DFT results

Bi4O4TeSe (Cmmm); SevenNet-l3i5 (machine-learned potential); V/N 20.0 Å³ per atom
ordered Sn₀.₅Si₀.₅Ge₂N₄ (C2/m, no. 12); LDA; V/N 9.9 Å³ per atom
Ta₂W₂Mo (Cm, no. 8); r²SCAN; V/N 16.6 Å³ per atom
Ca2Pd2In (C2/c); LDA; V/N 21.4 Å³ per atom